Pd$_{3}$Bi$_{2}$As [Cmc2$_{1}$] by DFT (r2SCAN) → quadrupole coupling size (As) 46.5 MHz, highest NQR line (As) 23.5 MHz
Sc$_{10}$Al$_{3}$Sb$_{3}$ [P$\bar{6}$2m], 121Sb Mössbauer spectrum by DFT (r2SCAN) → isomer shift against InSb (Sb) 1.67 mm/s, quadrupole coupling (Sb) -4.90 mm/s, field gradient Vzz (Sb) 11.2 ×10²¹ V/m², field gradient's asymmetry (Sb) 0.03
La$_{3}$ZnAl$_{3}$ [C2/m] by DFT (r2SCAN) → electrons per atom (filled shells, Al 3p) 2.3, band centre from the Fermi level (filled shells, Al 3p) -1.60 eV
Y$_{6}$GeAs$_{2}$Te$_{3}$ [C2/m] by r2SCAN+rVV10 → resistivity times mean free path along worst axis 33.8 ×10⁻¹⁶ Ω m²